At the r2SCAN+rVV10 level, zinc blende ZnO with In on 8.33% of the cation sites and compensating vacancies on 4.17% of the cation sites (stress-free, one quasi-random Zn42In4O48 cell) shows a mean qB(In) of 1.87 e, a mean qB(Zn) of 1.28 e and a mean qB(O) of -1.28 e.